* YGaSi2 (P4/mmm): PBEsol+SOC density of states within about 0.2 eV of the Fermi energy 0.384 states/eV per atom
* tetragonal WMoSi₄ (#123): DFT (LDA) density of states within about 0.2 eV of the Fermi energy 0.083 states/eV per atom
* InTe (Fm-3m), -1.2% biaxial strain in the (111) plane: rSCAN density of states within about 0.2 eV of the Fermi energy 0.472 states/eV per atom, avg. Fermi velocity vF 9.613 10⁵ m/s, E_strain 1.734 meV per atom, average of the two in-plane principal stresses (tension taken as positive) -0.777 GPa
* trigonal TcNiPdSe₆ (#149): MGGAC (remark: doubtful: a missing or small moment may come from starting with too little spin, or none) density of states within about 0.2 eV of the Fermi energy 0.889 states/eV per atom, max. atomic spin moment ms 0.092 μ_B
* hexagonal Mo₃Rh₂Co (#187): DFT-r2SCAN density of states within about 0.2 eV of the Fermi energy 0.952 states/eV per atom, near-EF spin polarization -4.47 %, max. atomic spin moment ms 1.288 μ_B
* cubic Ba₂ScHfO₆ (#225): DFT-r2SCAN density of states within about 0.2 eV of the Fermi energy 0.725 states/eV per atom
* hexagonal V₄GaSnC₂ (#187), on the lattice of V4GaGeC2: DFT-PBEsol density of states within about 0.2 eV of the Fermi energy 0.530 states/eV per atom
* orthorhombic LaScPt₂ (#38), on the lattice of LaYPt2: optB86b-vdW density of states within about 0.2 eV of the Fermi energy 0.776 states/eV per atom, avg. Fermi velocity vF 3.730 10⁵ m/s